Within PBEsol, Co cluster with 5 atoms on Rh(111) (unreacted with the surface) (remark: the same calculation in r2SCAN+rVV10 missed its lab check) is found to have an energy of the heaped or upright form less the flat-lying form of 0.85 eV.
H adatom on Mo(110) precovered with 7.1 Cl atoms per nm² (1.12 nm² cell) was studied in rev-vdW-DF2 (remark: this method missed its lab check on clean surfaces), where its E_form (ref. H2(g)) equals -0.27 eV and its change in adsorption energy relative to the clean surface (positive = weaker binding) equals 0.44 eV.
the first transition state in the aqueous cleavage of the Si-H bond of SiH3-H by OH⁻ (3 further explicit waters, etchant at 1 mol/L, associative path; at this point: Si-O forms) was studied in B3LYP-D4/C-PCM, where its Si–H_LG distance (LG: leaving group) equals 1.481 Å, its unsigned wavenumber of the imaginary mode equals 99 cm^-1, its length of the partially formed Si-O bond equals 2.512 Å and its bond angle between the attacking and departing groups equals 79 degrees.
Within r²SCAN+rVV10, a neutral P atom on Si's site in Cl-terminated Si(001)-(2×1) (2.36 nm² cell) is found to have a mean bond length ⟨d(P–host)⟩ for P at a site in the 6th atomic layer of 2.34 Å, a mean length of the P atom's bonds to the host (in the ninth atomic layer) of 2.34 Å and a mean length of the P atom's bonds to the host (in the top atomic layer, without that site's Cl) of 2.31 Å.
Within LAK on r²SCAN geometries, an In atom (neighbours O at 2.08, 2.11, 2.14, 2.16 and 2.24 Å; nearest metal In at 3.27 Å; 2.74 Å from the defect) at interstitial H (charge +1; as a hydroxyl; nearest metals In at 2.7 Å, In at 2.7 Å, In at 2.7 Å, In at 2.8 Å and In at 2.9 Å) in amorphous In2O3 (a-In2O3) (remark: such values missed their lab check, which had only other elements; a learned potential made the glass) is found to have a ¹¹⁵In NQCC (C_Q) of 80 MHz and an asymmetry ηQ of the quadrupole coupling tensor of 0.61.
Within r²SCAN+rVV10, the reaction Si-O + HF → Si-F + H-O of one molecule with one Si-O bond in SiO2 (amorphous, ordinary density, from bond switching) (at one 1.61 Å bond picked as typical, with the attacked Si bonded to 4 O, and the leaving O to 2 Si at an angle of 141° to the bond, with the molecule beside it, before it reacts) (remark: the glass is a bond-switching model) is found to have a distance between the attacked Si and the leaving O of 1.60 Å, a Si(attacked)–F(molecule) distance of 3.14 Å, a F(molecule)–H(transferred) distance of 0.94 Å and an O···H distance (leaving atom to transferred atom) of 3.04 Å.
an O vacancy near the interface of nitrided SiO2 on Si(001) (0.2 Å into the amorphous SiO2 from interface 1, total charge 0, reaction: Si-Si + H2 → Si-H + H-Si) was studied in r²SCAN + harmonic transition-state theory (remark: one path at one site in one model; an end point may not be fully relaxed; only H's modes are counted; no tunnelling; not checked against measurements), where its forward H/D kinetic isotope effect at 125 °C equals 4.3, its forward H/D kinetic isotope effect at 400 °C equals 2.8, its ratio of reverse rate constants for H and D, kr(H)/kr(D), at 125 °C equals 4.8 and its ratio of reverse rate constants for H and D, kr(H)/kr(D), at 400 °C equals 2.5.
A vacancy of In next to a vacancy of O in InGaZnO4 (P2/m) (Ga and Zn ordered in rows, charge 0, spin 1/2, on the In site with 6 O at a mean 2.19 Å and the O site with 3 In and 1 Zn at a mean 2.12 Å, about Cs symmetry, nucleus: Ga with 5 O at 1.86 to 2.22 Å, 4.61 Å from the atom with the most spin, mean of 2 alike) was studied in DD-PBE0 on HSE06 geometries (remark: the isotropic part lacks core polarization), where its A_iso(⁶⁹Ga) equals -2.65 MHz and its Ga-69 dipolar hyperfine constant A_dip (A∥ = A_iso + 2A_dip) equals 0.26 MHz.
Within r²SCAN, heavily indium-doped 3C-SiC (F-43m) with 0.926% silicon-site substitution (4.5×10²⁰ cm⁻³) (periodic array of neutral dopants, at the undoped r2SCAN lattice, no spin-orbit coupling) (remark: not checked against measurements; its carriers are neither clearly free nor bound; the valence band edge is ill-defined) is found to have a theoretical minority-spin in-gap impurity band centroid above the valence band edge of 0.06 eV, a theoretical low-energy edge of the spin-minority impurity band (IB) in the forbidden gap, measured from the VB top of 0.02 eV, a theoretical energy from the top of the valence band to the top of the minority-spin impurity band within the bandgap of 0.12 eV, an occupied fraction of the minority-spin impurity band in the gap of 71 %, an In contribution to the minority-spin impurity band in the band gap of 9 % and a weight on the first coordination shell of In of the minority-spin impurity band (IB) within the bandgap of 23 %.
Within LAK on r²SCAN geometries, an O atom (bonded to 4 Zn at 1.93 to 2.04 Å) in amorphous In-Zn oxide (In:Zn = 1:3) (defect-free, quenched sample 4) (remark: such values missed their lab check; a learned potential made the glass; the sign means little, as η is near 1) is found to have an electric quadrupole coupling constant C_Q of the O-17 nucleus of 1.43 MHz.
Within DLPNO-CCSD(T)/CBS//B3LYP-D4 plus ωB97M-V/SMD solvation, the reaction of Si(CH3)3(NHSi(OH)3) with HF in water to form Si(CH3)3(NH2) and SiF(OH)3 (undissociated molecules at 1 mol/L in pure water, no explicit solvent) (remark: checked against only a few measurements; the continuum hydrates HF too weakly) is found to have a ΔrG(25 °C) of -70.8 kJ/mol.
Within LDA, ZrO2:Ba (Pca2₁, 3.12% cation-site substitution, 1.56% of O sites vacant for charge balance) ((111) film at -3% biaxial strain, one quasi-random Zr31BaO63 cell, uniform polarization reversal with oxygen crossing the cation planes, through Pbcm) (remark: not checked against measurements) is found to have a polarisation switching barrier of 95.7 meV per formula unit, an end-point energy difference of the switching path (final minus initial) at fixed dopant arrangement of -9.6 meV per formula unit and a spontaneous polarization Ps (half the switched charge along c) of 59.8 μC cm⁻².
the aqueous conversion of [Y(OH)3(H2O)4] (capped octahedral, singlet) to [Y(OH)3(H2O)5] (square antiprismatic, singlet) (balanced by liquid water) was studied in ωB97M-V/SMD//B3LYP-D4 with 12 explicit outer waters and a learned potential's vibrations (remark: not checked against measurements; unsure by about 10 kJ/mol), where its standard Gibbs free energy change at 25 °C equals 22.0 kJ/mol.
A Mo_Al center in MgAl2O4 spinel (Fd-3m) was studied in HSE06, where its highest stable charge q equals 3 e and its lowest stable charge state equals -1 e.
the gas-phase reaction Y(nPr)Cl2 → YCl2 + nPr was studied in r²SCAN-D4//PBE0-D3(BJ) (remark: not checked against measurements), where its reaction enthalpy for bond cleavage at 298 K equals 262.1 kJ/mol.
the gas-phase DI channel e⁻ + MgF(NH2) → 2e⁻ + Mg(NH2)⁺ + F was studied in CCSD(T)//ωB97X-D3(BJ) (remark: not checked against measurements), where its thermochemical threshold Eth(0 K) equals 13.23 eV.
the gas-phase dissociative ionization e⁻ + InMe(NHMe) → In(NHMe) + CH3⁺ + 2 e⁻ was studied in CCSD(T)//ωB97X-D3(BJ) (remark: not checked against measurements), where its thermochemical threshold Eth(0 K) equals 10.58 eV.
Within rev-vdW-DF2//r²SCAN+rVV10, the reaction H(g) → H(surface) on initially bare Ni(110), after adsorbing 17.7 H per nm² (0.68 nm² cell) (remark: r2SCAN+rVV10 missed its lab check; its electronic state is in doubt) is found to have a coverage-averaged reaction energy, 0 → this coverage of -2.85 eV.
Within HISS, nitrogen substituting for oxygen in amorphous indium zinc oxide with In:Zn = 5:1 (Fermi level at the conduction band minimum, against ½N2 and ½O2) (remark: a learned potential made the glass; not checked against measurements, and a related check on crystals missed; a single hole may be bound too weakly) is found to have a standard deviation of the defect formation energy across sites (q = 0) of 0.28 eV.
Within r²SCAN, V_OH defect (one H inside an O vacancy) in a-In-Ga-Zn-O with In:Ga:Zn = 4:1:1 (charge 0, with H bonded to Ga at 1.72 Å, In at 2.07 Å, In at 2.34 Å, and 2.58 Å from the nearest O) (remark: a learned potential made the glass) is found to have a q_Bader(H) of -0.49 e.
the HCl-assisted oxidation by H2O2 in water of the Si-Ge bond in a SiH2(GeH3)-GeH3 cluster representing SiGe (3 further explicit waters, etchant at 1 mol/L, its parts already together, one-step oxidation) was studied in ωB97M-V/SMD//B3LYP-D4 (remark: this method missed its lab check; ωB97M-V's barriers for Ge and SiGe are far above those from measured etch rates), where its activation free energy at 25 °C (largest rise from the reactants or any earlier minimum) equals 139.5 kJ/mol and its decadic logarithm of the Eyring–Polanyi rate per bond in s⁻¹ at 25 °C with the pre-formed etchant complex at 1 mol dm⁻³ equals -11.6.
the gas-phase proton-transfer reaction SiH2I2 + HCl → SiH2ClI + HI was studied in ωB97X-D3(BJ), where its ΔS of reaction at 1 bar and 298 K equals 7.3 J/(mol K) and its vibrational zero-point term in ΔrH equals -1.4 kJ/mol.
Within binary-encounter-Bethe (BEB) theory on Hartree-Fock orbitals with an ωB97M-V threshold, gaseous GeF(NH2)2 (name: diamidofluorogermanium) (remark: not checked against measurements) is found to have a total ionization cross section at an incident electron energy of 70 eV of 8.60 Å², a total ionization cross section at an incident electron energy of 100 eV of 8.60 Å², a total ionization cross section at an incident electron energy of 200 eV of 7.12 Å², a total ionization cross section at an incident electron energy of 500 eV of 4.32 Å² and a total ionization cross section at an incident electron energy of 1000 eV of 2.66 Å².
Within rev-vdW-DF2, the reaction CH2NH* → CHNH* + H* on Co(0001) (remark: not checked against measurements) is found to have a ΔE of reaction with adsorbates at infinite separation of -0.31 eV.
A Hf atom (in Cl3Hf; bonded to 3 Cl, and to 3 S of the surface) of the adsorbed product of the step S-H* + HfCl4 → S-HfCl3* + HCl on zinc-blende ZnS(110), with one H2S for each top Zn, a third of them split into SH and H (coverage 0.82 per nm²) was studied in HSE06 ΔSCF on r²SCAN+rVV10 geometries (remark: its lab check passed, but had no case like this; the surface is metastable, as it has a lower form; its calibration, in a metal, may not carry over; the product may have lower forms; less sure, as electrons probably drifted into a level that the hole pulls down; less sure for a transition metal in a compound), where its hafnium 4f7/2 ionisation energy referred to the adsorbate-free surface's vacuum level after calibration against a single measured line equals 21.93 eV.
Within PBEsol, TiSi2 (Fddd) (C54 structure, axes b < a < c, in shear on (001) along [110], other stresses relaxed) (remark: not checked against measurements) is found to have an engineering shear strain at peak shear stress of 23.6 %.
Within r²SCAN on r²SCAN+rVV10 geometries, an O atom (bonded to C) of intact adsorbed CO on bare Si(100), with buckled dimers (p(2×2)) (coverage 0.85 per nm²) (remark: less sure, as electrons probably drifted into a level that the hole pulls down) is found to have a final-state Bader charge of O, including the core-hole charge of -0.68 e and a number of electrons gained by the adsorbate on core-hole formation from Bader analysis, which overestimates the charge transfer of 0.90.
the polar dissociation of an isolated AlCl2(SH) molecule to AlCl(SH)⁺ and Cl⁻ by electron impact was studied in ωB97M-V//ωB97X-D3(BJ) (remark: not checked against measurements), where its thermochemical threshold Eth(0 K) equals 8.83 eV.
the splitting of SiH3SiH2SiH2* into SiH2SiH2* and SiH3* on the NiSi2(111) surface with silicon as the outermost layer was studied in optB88-vdW//rev-vdW-DF2 (remark: the same calculation in rev-vdW-DF2 missed its lab check), where its transition-state energy relative to the adsorbed reactant equals 0.94 eV.
Within r²SCAN, a Zn atom (neighbours O at 1.91, 1.98, 2.00 and 2.04 Å; nearest metal Zn at 2.73 Å; 3.41 Å from the defect) at interstitial H (charge 0; as H on metal; nearest metals Zn at 1.7 Å, Ga at 1.9 Å, Ga at 2.7 Å, Zn at 2.9 Å and Ga at 2.9 Å) in amorphous Ga-Zn oxide (Ga:Zn = 1:2) (remark: a learned potential made the glass; the structure isn't a minimum in HSE06; the isotropic part lacks core polarization; this form is never the stable one in HSE06) is found to have an isotropic ⁶⁷Zn hyperfine coupling constant of -6.4 MHz, a principal ⁶⁷Zn hyperfine coupling constant of smallest magnitude of -5.3 MHz, a ⁶⁷Zn HFC tensor principal value of intermediate magnitude of -6.6 MHz and a principal ⁶⁷Zn hyperfine coupling constant of largest magnitude of -7.4 MHz.
polar orthorhombic (Pca21) ZrO2 with Ce on 6.25% of the cation sites ((001) film at -2% biaxial strain, one quasi-random Zr30Ce2O64 cell, uniform polarization reversal with oxygen crossing the cation planes, through Pbcm) was studied in LDA (remark: not checked against measurements), where its end-point energy difference of the switching path (final minus initial) at fixed dopant arrangement equals -0.2 meV per formula unit and its spontaneous polarization Ps (half the switched charge along c) equals 68.7 μC cm⁻².
A H_Sb center in GaSb (charge -2, H relaxed off the site, like an interstitial beside a vacancy, no free-carrier scattering) was studied in r²SCAN + T-matrix and Boltzmann transport (remark: this method missed its lab check on dopants that give free carriers; the defect's scattering is probably a little low; rough, as an atom is too loosely held to be harmonic), where its lattice thermal conductivity κL (300 K, 1e17 defects/cm³) equals 35.7 W/(m K), its lattice thermal conductivity κL (300 K, 1e18 defects/cm³) equals 31.9 W/(m K), its κ_lat(300 K) at a defect concentration of 1×10¹⁹ cm⁻³ equals 20.7 W/(m K) and its lattice thermal conductivity at room temperature for a defect concentration of 1 × 10²⁰ cm⁻³ equals 8.51 W/(m K).